Simulation summary

IrAl₃₅N₃₆ (P3m1)
functional: r²SCAN
maximum local magnetic moment: 0.78 μB
magnetisation μ0M: 0.00 T
energy gain of the FM state over the most stable alternative spin configuration: -8 meV per magnetic atom